According to HISS, a lead atom occupying a titanium lattice site (Pb_Ti) in Ti6O (space group C2/m, no. 12) (1 out of 24) has an electronic DOS in a window of about ±0.4 eV centered on the Fermi energy of 0.575 states/eV per atom.
At the DFT-r2SCAN level, a neutral vacant platinum site (Va_Pt) (next to 4 Pd, 6 Pt and 2 Zn) in Pt5Pd2Zn (space group C2/m, no. 12) (32-site supercell, all Δμ = 0 relative to the elemental phases) shows a formation enthalpy of 1.5 eV.
According to DFT-PBEsol, the (0001) surface of MoPd2 (space group R-3m) (13.4 Å film) has an electron work function of 4.3 eV.
At the DFT-HSE06 level, the (100) surface of ScNb2Si2 (space group P4/mbm) (6.9 Å film) (remark: doubtful: it includes the strain energy of another functional's geometry) shows a surface energy of 2.7 J m⁻².
According to DFT-r2SCAN, MgCd3Se2Te2 (space group P3m1) has a cell parameter a of 4.467 Å and a c of 29.16 Å.
At the r2SCAN+rVV10+SOC level, a tin atom occupying a zirconium lattice site (Sn_Zr) (site 1 of 4) in HfZr4TiN6 (space group P3m1, no. 156) (1 out of 16) shows a substitutional energy of 6.6 eV.
At the DFT-HSE06 level, RuIr3 (space group P4/mmm, no. 123) shows an electronic DOS in a window of about ±0.4 eV centered on the Fermi energy of 0.703 states/eV per atom.
At the HISS level, a (110)-oriented slab of molybdenum(IV) oxide (approximately 10 Å thick) shows a calculated band gap of 0.0 eV.
At the vdW-DF-cx level, the (11-20) facet of MgSn4Te5 (space group R-3m, no. 166) (6.6 Å thick film) (remark: doubtful: it includes the strain energy of another functional's geometry) shows a surface energy of 0.6 J m⁻².
According to DFT-r2SCAN, the (10-11) facet of Zr2N2Se (space group P63/mmc, no. 194) (6.1 Å thick film) has a surface energy of 1.5 J m⁻².
At the DFT-r2SCAN level, a neutral vacant aluminum site (Va_Al) (site 1 of 5) in Ba2ZnAl7 (space group P-4m2, no. 115) (supercell of 40 atoms) shows an electronic DOS in a window of about ±0.4 eV centered on the Fermi energy of 0.318 states/eV per atom.
At the DFT-r2SCAN level, a neutral strontium-on-barium antisite (Sr_Ba) (site 2 of 2) in ordered Ba0.8Sr0.2Te (space group R-3m, no. 166) (30-site supercell, all Δμ = 0 relative to the elemental phases) shows a formation enthalpy of 0.2 eV.
At the GAM level, the (10-10) surface of YbZnPb (space group P63mc) (4.1 Å film) (remark: doubtful) shows an electronic DOS in a window of about ±0.2 eV centered on the Fermi energy of 0.716 states/eV per atom.
At the DFT (LDA) level, an antimony atom occupying a sulfur lattice site (Sb_S) (next to 6 Sr) in Sr4PbS5 (space group I4/mmm, no. 139) (1 out of 25) shows a total spin moment ms of the cell of 0.960 μ_B and a maximum local spin moment of 0.512 μ_B.
According to DFT-PBEsol, Ni2ZrGe2 (space group I4/mmm, no. 139) has an electronic DOS in a window of about ±0.4 eV centered on the Fermi energy of 0.658 states/eV per atom.
According to SOGGA, a zirconium atom occupying a niobium lattice site (Zr_Nb) (next to 3 C and 3 N) in TaNb2CN2 (space group P-6m2, no. 187) (1 out of 16) (remark: doubtful: it includes the strain energy of another functional's geometry) has a substitutional energy of -0.5 eV.
At the DFT-r2SCAN level, a lutetium atom occupying an yttrium lattice site (Lu_Y) in YRhPtSi2 (space group Cmme, no. 67) (1 out of 6) shows a substitutional energy of 0.4 eV.
According to PBEsol+DMFT, a germanium atom occupying a thallium lattice site (Ge_Tl) in TlCoF6 (space group R-3, no. 148) (1 out of 4) has a largest persistent d-electron local moment in the paramagnet of 3.838 μ_B and an instantaneous d-shell moment (maximum over sites) of 3.858 μ_B.
According to DFT-PBEsol, the (11-20) facet of La2NiTiO6 (space group R-3, no. 148) (5.6 Å thick film) (remark: not the ground state) has a conduction band minimum below the vacuum level of 4.2 eV.
According to DFT-HSE06, a hafnium atom occupying a niobium lattice site (Hf_Nb) (site 1 of 3) in Nb3WSi2C6 (space group P3m1, no. 156) (1 out of 9) (remark: doubtful: it includes the strain energy of another functional's geometry) has a substitutional energy of -0.5 eV.
At the r2SCAN+SOC level, the (001) facet of Sc2SiSe (space group Cmcm, no. 63) (7.4 Å thick film) (remark: doubtful: it includes the strain energy of another functional's geometry) shows a surface energy of 1.3 J m⁻².
According to DFT-HSE06, barium cadmium diphosphate (space group P-1, no. 2) has a calculated largest spacing between adjacent energy levels near the Fermi level of 5.706 eV and a calculated energy gap between occupied and unoccupied states of 5.706 eV.
According to r2SCAN+SOC, a silicon atom occupying an indium lattice site (Si_In) in Pd2ZnIn (space group P4/mmm, no. 123) (1 out of 8) has an electronic DOS in a window of about ±0.4 eV centered on the Fermi energy of 0.333 states/eV per atom.
At the DFT-HSE06 level, the (010) facet of Ca4PBr5 (space group C2/m, no. 12) (6.2 Å thick film) shows an ionization energy of 4.5 eV.